Simulation summary

Ni₂Si (space group Pmmn)
functional: r2SCAN meta-GGA
states at the Fermi level per eV per atom of its element (Ni 3d): 0.38
states at the Fermi level per eV per atom of its element (Si 3p): 0.19

InRh₄Nb₃ (space group Pmma)
functional: r2SCAN meta-GGA
states at the Fermi level per eV per atom of its element (Nb 4d): 0.99
states at the Fermi level per eV per atom of its element (Rh 4d): 0.42
states at the Fermi level per eV per atom of its element (In 5s): 0.018
states at the Fermi level per eV per atom of its element (In 5p): 0.25

ZnCo₂La (space group Pmma)
functional: r2SCAN meta-GGA
states at the Fermi level per eV per atom of its element (La 5d): 0.59
states at the Fermi level per eV per atom of its element (La 4f): 0.075
states at the Fermi level per eV per atom of its element (Co 3d): 0.34
states at the Fermi level per eV per atom of its element (Zn 3d): 0.008

AlZnAu₂Ca (space group I-4m2)
functional: r2SCAN meta-GGA
states at the Fermi level per eV per atom of its element (Ca 3d): 0.51
states at the Fermi level per eV per atom of its element (Au 5d): 0.089
states at the Fermi level per eV per atom of its element (Zn 3d): 0.008
states at the Fermi level per eV per atom of its element (Al 3p): 0.64

Pd₈Mn₂Sb (space group C2/m)
functional: r2SCAN meta-GGA
states at the Fermi level per eV per atom of its element (Mn 3d): 0.15
states at the Fermi level per eV per atom of its element (Pd 4d): 0.26
states at the Fermi level per eV per atom of its element (Sb 5s): 0.11
states at the Fermi level per eV per atom of its element (Sb 5p): 0.39

Al₃Au₅La₂ (space group Ibam)
functional: r2SCAN meta-GGA
states at the Fermi level per eV per atom of its element (La 5d): 1.03
states at the Fermi level per eV per atom of its element (La 4f): 0.095
states at the Fermi level per eV per atom of its element (Au 5d): 0.098
states at the Fermi level per eV per atom of its element (Al 3p): 0.60

MoCr5Rh6 (space group P2/m)
functional: r2SCAN meta-GGA
states at the Fermi level per eV per atom of its element (Mo 4d): 1.02
states at the Fermi level per eV per atom of its element (Cr 3d): 0.80
states at the Fermi level per eV per atom of its element (Rh 4d): 0.55

TaNbNi (space group Fddd)
functional: r2SCAN meta-GGA
states at the Fermi level per eV per atom of its element (Ta 5d): 1.16
states at the Fermi level per eV per atom of its element (Nb 4d): 1.18
states at the Fermi level per eV per atom of its element (Ni 3d): 0.57

BiZrY (space group P4/nmm)
functional: r²SCAN+rVV10
states at the Fermi level per eV per atom of its element (Y 4d): 1.14
states at the Fermi level per eV per atom of its element (Zr 4d): 0.94
states at the Fermi level per eV per atom of its element (Bi 6s): 0.005
states at the Fermi level per eV per atom of its element (Bi 6p): 0.041

Bi₃Pd₃Sr₂ (space group Immm)
functional: r²SCAN+rVV10
states at the Fermi level per eV per atom of its element (Sr 4d): 0.20
states at the Fermi level per eV per atom of its element (Pd 4d): 0.22
states at the Fermi level per eV per atom of its element (Bi 6s): 0.028
states at the Fermi level per eV per atom of its element (Bi 6p): 0.36

AuPt₃Th₄ (space group Imm2)
functional: r2SCAN meta-GGA
states at the Fermi level per eV per atom of its element (Th 6d): 0.74
states at the Fermi level per eV per atom of its element (Th 5f): 0.21
states at the Fermi level per eV per atom of its element (Pt 5d): 0.097
states at the Fermi level per eV per atom of its element (Au 5d): 0.072

Cu₅Pd₆Mg (space group Immm)
functional: r2SCAN meta-GGA
states at the Fermi level per eV per atom of its element (Pd 4d): 0.16
states at the Fermi level per eV per atom of its element (Cu 3d): 0.16

ScCoGa (space group C2/m)
functional: r2SCAN meta-GGA
states at the Fermi level per eV per atom of its element (Sc 3d): 0.48
states at the Fermi level per eV per atom of its element (Co 3d): 0.46
states at the Fermi level per eV per atom of its element (Ga 4s): 0.026
states at the Fermi level per eV per atom of its element (Ga 4p): 0.28

ScYTeS (space group R3m)
functional: r2SCAN meta-GGA
states at the Fermi level per eV per atom of its element (Y 4d): 0.21
states at the Fermi level per eV per atom of its element (Sc 3d): 0.21
states at the Fermi level per eV per atom of its element (Te 5s): 0.002
states at the Fermi level per eV per atom of its element (Te 5p): 0.014
states at the Fermi level per eV per atom of its element (S 3p): 0.014

AlCuZr (space group Imma)
functional: r2SCAN meta-GGA
states at the Fermi level per eV per atom of its element (Zr 4d): 0.88
states at the Fermi level per eV per atom of its element (Cu 3d): 0.14
states at the Fermi level per eV per atom of its element (Al 3p): 0.29

Zn₄Cu₂Sc₃ (space group C2/m)
functional: r2SCAN meta-GGA
states at the Fermi level per eV per atom of its element (Sc 3d): 0.87
states at the Fermi level per eV per atom of its element (Cu 3d): 0.087
states at the Fermi level per eV per atom of its element (Zn 3d): 0.010

Pt₄MgBa₂Ge₃ (space group P-4m2)
functional: r2SCAN meta-GGA
states at the Fermi level per eV per atom of its element (Ba 5d): 0.65
states at the Fermi level per eV per atom of its element (Pt 5d): 0.37
states at the Fermi level per eV per atom of its element (Ge 4s): 0.051
states at the Fermi level per eV per atom of its element (Ge 4p): 0.74

ordered Ba₀.₅Ca₀.₅Au₅ (space group Pmmm)
functional: r2SCAN meta-GGA
states at the Fermi level per eV per atom of its element (Ba 5d): 0.51
states at the Fermi level per eV per atom of its element (Ca 3d): 0.29
states at the Fermi level per eV per atom of its element (Au 5d): 0.092

Hf2Nb3Ga4 (space group P21/c)
functional: r2SCAN meta-GGA
states at the Fermi level per eV per atom of its element (Hf 5d): 0.72
states at the Fermi level per eV per atom of its element (Nb 4d): 0.88
states at the Fermi level per eV per atom of its element (Ga 4s): 0.010
states at the Fermi level per eV per atom of its element (Ga 4p): 0.14

AlZr₂Se (space group Cmcm)
functional: r2SCAN meta-GGA
states at the Fermi level per eV per atom of its element (Zr 4d): 0.72
states at the Fermi level per eV per atom of its element (Al 3p): 0.13
states at the Fermi level per eV per atom of its element (Se 4p): 0.057

Ti6MoAl5 (space group Cmmm)
functional: r2SCAN meta-GGA
states at the Fermi level per eV per atom of its element (Ti 3d): 1.30
states at the Fermi level per eV per atom of its element (Mo 4d): 0.34
states at the Fermi level per eV per atom of its element (Al 3p): 0.13

Mn₆ScAs₄ (space group P-6m2)
functional: r2SCAN meta-GGA
states at the Fermi level per eV per atom of its element (Sc 3d): 0.47
states at the Fermi level per eV per atom of its element (Mn 3d): 0.55
states at the Fermi level per eV per atom of its element (As 4s): 0.016
states at the Fermi level per eV per atom of its element (As 4p): 0.15

PdMnSi (space group Pnma)
functional: r2SCAN meta-GGA
states at the Fermi level per eV per atom of its element (Mn 3d): 0.42
states at the Fermi level per eV per atom of its element (Pd 4d): 0.14
states at the Fermi level per eV per atom of its element (Si 3p): 0.26

KRh2SbAs (space group I4mm)
functional: r2SCAN meta-GGA
states at the Fermi level per eV per atom of its element (Rh 4d): 0.32
states at the Fermi level per eV per atom of its element (Sb 5s): 0.008
states at the Fermi level per eV per atom of its element (Sb 5p): 0.39
states at the Fermi level per eV per atom of its element (As 4s): 0.004
states at the Fermi level per eV per atom of its element (As 4p): 0.30

Ni₃Co₄ (space group Immm)
functional: r2SCAN meta-GGA
states at the Fermi level per eV per atom of its element (Co 3d): 0.78
states at the Fermi level per eV per atom of its element (Ni 3d): 0.50

Rh₃K₈O₈ (space group C2/m)
functional: r2SCAN meta-GGA
states at the Fermi level per eV per atom of its element (Rh 4d): 2.10
states at the Fermi level per eV per atom of its element (O 2p): 0.69

Sn₆In₁₂Ag (space group R-3)
functional: r2SCAN meta-GGA
states at the Fermi level per eV per atom of its element (Ag 4d): 0.045
states at the Fermi level per eV per atom of its element (In 5s): 0.13
states at the Fermi level per eV per atom of its element (In 5p): 0.27
states at the Fermi level per eV per atom of its element (Sn 5s): 0.083
states at the Fermi level per eV per atom of its element (Sn 5p): 0.40

Sn₂PtLa₂ (space group C2/m)
functional: r2SCAN meta-GGA
states at the Fermi level per eV per atom of its element (La 5d): 0.95
states at the Fermi level per eV per atom of its element (La 4f): 0.086
states at the Fermi level per eV per atom of its element (Pt 5d): 0.20
states at the Fermi level per eV per atom of its element (Sn 5s): 0.024
states at the Fermi level per eV per atom of its element (Sn 5p): 0.29

Ni₂ScLaP₂ (space group P-3m1)
functional: r2SCAN meta-GGA
states at the Fermi level per eV per atom of its element (La 5d): 0.65
states at the Fermi level per eV per atom of its element (La 4f): 0.037
states at the Fermi level per eV per atom of its element (Sc 3d): 0.37
states at the Fermi level per eV per atom of its element (Ni 3d): 0.26
states at the Fermi level per eV per atom of its element (P 3p): 0.12

Ag₈Ca₃ (space group Im-3m)
functional: r2SCAN meta-GGA
states at the Fermi level per eV per atom of its element (Ca 3d): 0.42
states at the Fermi level per eV per atom of its element (Ag 4d): 0.039

TiSb₂ (space group Pnma)
functional: r2SCAN meta-GGA
states at the Fermi level per eV per atom of its element (Ti 3d): 0.45
states at the Fermi level per eV per atom of its element (Sb 5s): 0.014
states at the Fermi level per eV per atom of its element (Sb 5p): 0.079

AlPd₂Y (space group R-3m)
functional: r2SCAN meta-GGA
states at the Fermi level per eV per atom of its element (Y 4d): 0.61
states at the Fermi level per eV per atom of its element (Pd 4d): 0.18
states at the Fermi level per eV per atom of its element (Al 3p): 0.67